Calculated properties

## Sc2ZnAl [Pmma]
AM05 results
DOS near E_F (about ±0.2 eV): 0.698 states/eV per atom

## Mo4Pt3Rh [#35]
OFR2 results
DOS near E_F (about ±0.2 eV): 0.571 states/eV per atom

## CrB-type tantalum monoboride
r2SCAN meta-GGA results
DOS near E_F (about ±0.2 eV): 0.201 states/eV per atom
average electron speed at the Fermi level: 6.821 10⁵ m/s

## BiIn2SbTe6 [#6], (001)-plane biaxial strain: +3%
rVV10 results
DOS near E_F (about ±0.2 eV): 0.171 states/eV per atom
strain-induced change in total energy: 9.203 meV per atom
average in-plane stress (tensile positive): 1.370 GPa

## V (vanadium) [#223]
optB86b-vdW results
DOS near E_F (about ±0.2 eV): 1.371 states/eV per atom

## GdSnN [#129], under 1 GPa
WC results
DOS near E_F (about ±0.2 eV): 0.481 states/eV per atom
spin polarisation of the electronic states near the Fermi level: 18.69 %
maximum atom-resolved spin moment: 6.794 μB

## TaAu [#63]
DFT-LDA results
DOS near E_F (about ±0.2 eV): 0.706 states/eV per atom
average electron speed at the Fermi level: 4.638 10⁵ m/s

## Ba4PtP [#10]
r2SCAN meta-GGA results
DOS near E_F (about ±0.2 eV): 0.624 states/eV per atom

## δ′-dititanium nitride
SOGGA11 results
DOS near E_F (about ±0.2 eV): 0.432 states/eV per atom

## Ti3TaGa2C2 [#156]
BLYP results
DOS near E_F (about ±0.2 eV): 0.414 states/eV per atom

## ordered Ta0.5Nb0.5C [#59]
DFT (PBEsol) results
DOS near E_F (about ±0.2 eV): 0.321 states/eV per atom
polycrystalline shear modulus in the Voigt-Reuss-Hill approximation: 216.2 GPa
Young's modulus E in the Hill approximation: 532.9 GPa
ν_VRH: 0.232
polycrystalline longitudinal sound velocity: 7.422 km/s
shear sound speed (polycrystalline): 4.382 km/s

## Sr2K2NiO2S2 [I4/mmm], on the lattice of Sr2K2NiO2Se2
r2SCAN meta-GGA results
DOS near E_F (about ±0.2 eV): 0.156 states/eV per atom
spin polarisation of the electronic states near the Fermi level: -75.57 %
maximum atom-resolved spin moment: 1.660 μB